HSE06 hybrid DFT gives the point defect Se$_\text{S}$[0] (site 1 of 4) in Sn$_4$S$_6$SeTe [Cm, No. 8] (24-atom host supercell) a mean radial displacement of the defect's first coordination shell (positive outward) of 0.013 Å and a largest displacement of a host atom of 0.017 Å.